Computed values

Within r2SCAN + spin-orbit coupling, orthorhombic Ni14IrGa (Amm2) is found to have an orbital moments (spins along c, Ir) of 0.062 μB, an orbital moments (spins along c, Ga) of -0.001 μB and an orbital moments (spins along a, Ir) of 0.070 μB.

Within r2SCAN, rhombohedral TmAu3Al7 (R-3c) is found to have a field gradient Vzz (Au) of -5.97 ×10²¹ V/m², a field gradient's asymmetry (Au) of 0.83, a quadrupole coupling size (Au) of 78.9 MHz and a highest NQR line (Au) of 43.8 MHz.

Within r2SCAN, Fe3AuAl4 (P4/mmm) is found to have a field gradient Vzz (Au) of 9.35 ×10²¹ V/m², a field gradient's asymmetry (Au) of 0.00, a quadrupole coupling size (Au) of 124 MHz and a highest NQR line (Au) of 61.9 MHz.

Within r2SCAN, orthorhombic Ta2Nb3Fe (Cmmm) is found to have a mean spins by Hirshfeld partitioning (Fe) of 1.88 μB.

Cs2GeSe4 (C2/m) was studied in r2SCAN + spin-orbit coupling, where its undoped conductivity over relaxation time (900 K) equals 3.8e-05 ×10¹⁸ per Ω m s.

Within r2SCAN with HSE06 band edges, Ba on Au's site in Ba4AgAuO6 (Cmcm) (in the growth that favours it most) (remark: further charges may be stable) is found to have a formation energy with Fermi level at valence band top (charge 0) of 2.71 eV and a formation energy with Fermi level at valence band top (charge -1) of 3.77 eV.

Within r2SCAN + spin-orbit coupling, orthorhombic TlP5 (Pmc2_1) (remark: The undoped crystal's own electrons and holes change the coefficient by 10 μV/K or more up to 10¹⁸ per cm³ at 900 K, and the second set's often at heavier doping and lower temperature too. Those values hang on the gap, and on giving electrons and holes the same relaxation time. r2SCAN usually makes a gap too narrow. HSE06 gives these bands a gap of 1.67 eV) is found to have a undoped carriers of each sign (600 K) of 5e+14 per cm³.

orthorhombic LaAuSi2 (Cmcm) was studied in r2SCAN, where its field gradient Vzz (Au) equals -10.1 ×10²¹ V/m² and its field gradient's asymmetry (Au) equals 0.45.

Er substituting for Mo (Er_Mo) in 2H-MoS2 was studied in HSE06 (remark: further charges may be stable; 4f levels left out; this method failed its lab check on such levels), where its transition level below conduction band (0/-1) equals 1.24 eV.

Within r2SCAN, rhombohedral MgRh2IrO6 (R3) is found to have a field gradient Vzz (Ir) of 31.7 ×10²¹ V/m² and a field gradient's asymmetry (Ir) of 0.00.

Within HSE06, V on Ge's site in Ag2GeTeS2 (Imm2) is found to have a transition level above valence band (0/-1) of 0.48 eV and a transition level below conduction band (0/-1) of 0.50 eV.

Ti2CrPt (P4/mmm) was studied in r2SCAN, where its mean spins by Hirshfeld partitioning (Cr) equals 1.17 μB.

Within r2SCAN + spin-orbit coupling, tetragonal InHfRuO6 (P4_2nm) is found to have an orbital moments (spins along c, Ru) of -0.013 μB and an orbital moments (spins along a, Ru) of -0.023 μB.

Within r2SCAN, monoclinic Ti8V2Fe (C2/m) is found to have a mean spins by Hirshfeld partitioning (V) of 1.91 μB and a mean spins by Hirshfeld partitioning (Fe) of 1.19 μB.

cubic LiInRh4O8 (F-43m) was studied in GW (G0W0@r2SCAN), where its calculated band gap equals 1.94 eV.

orthorhombic NiPd2Te2 (Ibam) was studied in r2SCAN, where its width of hyperbolic range equals 0.00 eV.